DFT results

We ran vdW-DF3-opt1 on the (110) surface of ScPt2In (Fm-3m) (4.6 Å film) (remark: doubtful: it includes the strain energy of another functional's geometry) and found that its specific surface energy is 1.29 J/m².
When the (11-20) surface of HfPd4Al3 (R-3m) (4.4 Å film) is calculated with PET-OMAD-S (machine-learned potential), the specific surface energy is 1.36 J/m².
When the (010) surface of MoCS (Cmc21) (20.2 Å film) is calculated with r²SCAN-L (remark: doubtful: it includes the strain energy of another functional's geometry), the specific surface energy is 0.74 J/m².
We ran PET-OMat-S (machine-learned potential) on the (110) facet of D03 Fe3Ge (8.0 Å thick film) and found that its specific surface energy is 1.76 J/m².
When the (100) surface of Zr2PtSi2 (P4/mbm) (12.7 Å film) is calculated with HSE06 (remark: doubtful: it includes the strain energy of another functional's geometry), the specific surface energy is 2.07 J/m².
We ran r²SCAN+rVV10 on the (110) facet of Sc5Co4Cu (P4/mmm, No. 123) (8.7 Å thick film) and found that its specific surface energy is 2.02 J/m².
When the (100) surface of NaLiTe (P4/nmm) (6.7 Å film) is calculated with WC (remark: doubtful: it includes the strain energy of another functional's geometry), the specific surface energy is 0.44 J/m².
When the (110) facet of Zr4CoPd (P4/mcc, No. 124) (9.1 Å thick film) is calculated with EAM (force field), the specific surface energy is 1.41 J/m².
When the (101) facet of Nb5Al3 (I4/mcm, No. 140) (6.8 Å thick film) is calculated with r²SCAN+D3(BJ)-ATM, the specific surface energy is 2.50 J/m².
When the (001) facet of Zr8CN2 (C2/m, No. 12) (4.9 Å thick film) is calculated with SOGGA (remark: doubtful: it includes the strain energy of another functional's geometry), the specific surface energy is 1.74 J/m².
When the (110) facet of Y3Sc7 (C2/m, No. 12) (9.0 Å thick film) is calculated with r2SCAN, the specific surface energy is 1.22 J/m².
We ran PBEsol on the (110) facet of Ta5W3 (P4/mmm, No. 123) (11.4 Å thick film) and found that its specific surface energy is 2.97 J/m².